am-SiO$_2$ with a surface OH concentration of 4.1 per nm², C atom (in C3H9HfNO; bonded to 3 H and C) of the adsorbed product of the step (O)2Hf(NEtMe)2* + H2O → (O)2Hf(NEtMe)(OH)* + HNEtMe (earlier: Hf(NEtMe)4 binds at O-H and loses NEtMe as HNEtMe, then the grafted group loses NEtMe as HNEtMe to another O-H), adsorption density 0.69 nm⁻² by PBEsol ΔSCF on r2SCAN+rVV10 geometries (remark: not checked against measurements; one small patch, and a learned potential made the glass; the surface is metastable, as it has a lower form; the product may have lower forms) -> ΔBE(C 1s) vs. C bonded to 3 H and 1 C in Hf(NEtMe)4(g) -0.15 eV